Computed values

r2SCAN+U shifted to the HSE06 gap predicts that Tm5V2O12 (space group C2/m) has an energy at which direct absorption first reaches 10 per micrometre of 1.97 eV and a limiting efficiency of a 0.5-micrometre-thick solar cell based on the direct absorption spectrum of 10.9 %.
r2SCAN+rVV10 gives the barium manganese plutonium selenide BaMnPuSe₄ (space group P2₁/m, No. 11) a normalized first moment of the occupied Pu 5f projected density of states about the VBM of -0.72 eV, a n(Se 4p) per atom summed over filled states of 4.8 and a normalized first moment of the occupied Se 4p projected density of states about the VBM of -2.49 eV.
r2SCAN predicts that the strontium copper arsenide SrCu₅As₂ (space group Immm, No. 71) has an interband imaginary permittivity ε″ at 3 eV of 11 and an interband imaginary permittivity ε″ at 5 eV of 7.4.
r2SCAN+rVV10 gives Ba₅Ga₄Te₄S₇ (space group Imm2, No. 44) a valence-band separation E_v1 − E_v2 of 0.27 eV.
r2SCAN predicts that CaAu(SeO₃)₂ (space group C2/c, No. 15) has a ⟨q_Bader⟩(Ca) of 1.68 e, a ⟨q_Bader⟩(Au) of 0.88 e, a ⟨q_Bader⟩(Se) of 2.03 e and a ⟨q_Bader⟩(O) of -1.10 e.
r2SCAN predicts that intermetallic Ag₈GaAl₂ (space group C2/m, No. 12) has an interband imaginary permittivity ε″ at 3 eV of 7.8 and an interband imaginary permittivity ε″ at 5 eV of 3.6.
HSE06 gives Cs2UTe3 (space group C2/m) a theoretical smallest direct band-gap energy E_g,dir of 1.93 eV.
r2SCAN gives HoErO₂(CN₂) (space group P3m1, No. 156) a m_e* in the ab plane of 0.59 m_0 and an effective electron mass in the c direction of 1.2 m_0.
r2SCAN+U gives the strontium manganese aluminum oxide Sr₂MnAlO₆ (space group Fm3̄m, No. 225) a volume of 11.0 Å³/atom.
r2SCAN gives the nickel ruthenium arsenide NiRuAs₆ (space group C2/m, No. 12) a nickel 3d density of states at the Fermi energy per eV per nickel atom of 0.064, a ruthenium 4d density of states at the Fermi energy per eV per ruthenium atom of 0.030, an arsenic 4s density of states at the Fermi energy per eV per arsenic atom of 0.005 and an arsenic 4p density of states at the Fermi energy per eV per arsenic atom of 0.018.
r2SCAN gives intermetallic La₂IrPt₃Sn₄ (space group P4̄m2, No. 115) a density of states at the Fermi level of 0.58 per eV per atom.
r2SCAN gives Tl₂Sn₂Si₂O₇ (space group P3̄m1, No. 164) an average volume of thallium atoms by Bader partitioning of 27.1 Å^3, an average volume of tin atoms by Bader partitioning of 23.6 Å^3, an average volume of silicon atoms by Bader partitioning of 2.8 Å^3 and an average volume of oxygen atoms by Bader partitioning of 15.7 Å^3.
r2SCAN gives intermetallic Mg₃Co₂Ga₃ (space group Pnma, No. 62) a ⟨q_Bader⟩(Mg) of 1.56 e, a ⟨q_Bader⟩(Co) of -1.10 e and a ⟨q_Bader⟩(Ga) of -0.83 e.
r2SCAN gives intermetallic Ba₆IrAgAu₂ (space group R3, No. 146) a 11 component of the elastic stiffness tensor in Voigt notation of 30.5 GPa, a 12 component of the elastic stiffness tensor in Voigt notation of 15.2 GPa, a 13 component of the elastic stiffness tensor in Voigt notation of 14.5 GPa, a 33 component of the elastic stiffness tensor in Voigt notation of 29.2 GPa, a 44 component of the elastic stiffness tensor in Voigt notation of 11.1 GPa and a 14 component of the elastic stiffness tensor in Voigt notation of -0.8 GPa.
r2SCAN+U gives Ba2MnPuO6 (space group Fm-3m) a heat of formation of -2.95 eV/atom.
r2SCAN predicts that intermetallic Sc₃Ga₄Al₂ (space group C2/m, No. 12) has a 46 component of the elastic stiffness tensor in Voigt notation of 7.7 GPa.